First-principles data

Q: What does DFT (r2SCAN) give for BaLuP2O8 (P-3m1, trigonal) (external pressure of 8 GPa)?
A: The volume per atom is 14 Å³/atom.